Computed values

orthorhombic ScZnCsF6 (Imma, no. 74) by DFT (r2SCAN) => hull distance 0.0 meV per atom, crystal binding energy relative to isolated atoms 4.75 eV atom⁻¹, calculated density 3.94 g cm⁻³